Calculated properties

With r2SCAN on HSE06 geometries, we obtain for Li at an interstitial site neighboring the vacancy (Li_i–V_Si) in Si (charge +1, spin 1, about Cs symmetry, nucleus: Si with 4 Si at 2.35 to 2.36 Å, 3.65 Å from the atom with the most spin, mean of 2 alike) (remark: the isotropic part lacks core polarization) a ²⁹Si isotropic hf coupling (Axx + Ayy + Azz)/3 of -9.54 MHz and an anisotropic ²⁹Si hyperfine constant b (A∥ = a + 2b) of -2.27 MHz.